Calculated properties

formula  symmetry  system  theory  result
MnTe  I-4m2, #119  -  WC  magnetic moment 0.00 μB per atom
Pt2NiCu3  P-3m1, #164  biaxially strained by -2% in the (0001) plane  GGA-PBE  volume 13.0 Å³ per atom
BC2N  Pmm2, #25  -  GGA-PBE  formation energy -0.16 eV per atom
RhPt2Pd2Au3  P2/m  -3% biaxial strain in the (001) plane, other dimensions held  PET-OMat-S (machine-learned potential)  energy relative to the unstrained cell 40.38 meV/atom; mean in-plane stress, positive in tension -14.79 GPa